First-principles data

Within r²SCAN, Sr₅Pb₃F (I4/mcm, tetragonal) is found to have a plasma energy ħω_p of 1.19 eV, a square root of the mean-square Fermi velocity of 2.11 ×10⁵ m/s, a ρ0λ product of 80.4 ×10⁻¹⁶ Ω m², a ħω_p,min of 0.95 eV, a highest plasma frequency ωp in any direction of 1.57 eV and a figure of merit ρλ along the optimal transport axis of 49.8 ×10⁻¹⁶ Ω m².